Formula, Symmetry, Method, Result, measured
Pd12Fe3Cr, "P4/mmm, no. 123", DFT (r2SCAN), Js 0.50 T; P(EF) -63 %, -
CoF3, "I4/mcm, no. 140", r²SCAN+U shifted to the HSE06 gap, static index of refraction (electronic only) 1.62; electronic part of the relative permittivity (εel) 2.64; 589 nm refractive index 1.67; static electronic birefringence 0.048; birefringence value (Δn) at λ = 589 nm 0.054; Abbe number 20, "CoF3 (R-3c): refractive index = 1.703 (at 589 nm, middle principal value)"
Al3KFr2F12, "R-3m, no. 166", DFT (r2SCAN), Fr-site Vzz -11.2 ×10²¹ V/m²; asymmetry parameter η of the Fr EFG tensor 0.00; K-site Vzz 0.29 ×10²¹ V/m²; asymmetry parameter η of the K EFG tensor 0.00; K NQCC (absolute value) 0.417 MHz; highest nuclear quadrupole resonance frequency of potassium 0.208 MHz, -
CdRb5F8, "I-4, no. 82", DFT (r2SCAN), formation energy from the elements -2.57 eV atom⁻¹, -
Li2KCsSe2, "P4mm, no. 99", r²SCAN+rVV10 shifted to the HSE06 gap, absorption threshold for vertical transitions at α = 1 μm⁻¹ 3.32 eV; calculated blueshift of the absorption onset from the bandgap 0.12 eV; absorption threshold for vertical transitions at α = 10 μm⁻¹ 3.90 eV; α_dir(589 nm) 0.00 per μm; photovoltaic efficiency limit of a 0.5 μm film from direct optical transitions 2.0 %, -
Sn2AuAs, "R-3m, no. 166", DFT (r2SCAN), elastic constant C11 106 GPa; elastic constant C12 39.5 GPa; elastic constant C13 65.3 GPa; elastic constant C33 115 GPa; elastic constant C44 49.9 GPa; elastic constant C14 17.8 GPa, -
VPO4, "P63mc, no. 186", r²SCAN+U, effective hole mass parallel to the ab plane 3.5 m_e; effective hole mass along the crystallographic c axis 3.6 m_e, -
CoFeZrP2, "I-4m2, no. 119", DFT (r2SCAN), Zr 4d projected DOS at the Fermi level (states/eV per Zr atom) 0.52; Fe 3d projected DOS at the Fermi level (states/eV per Fe atom) 0.76; Co 3d projected DOS at the Fermi level (states/eV per Co atom) 0.64; P 3p projected DOS at the Fermi level (states/eV per P atom) 0.13, -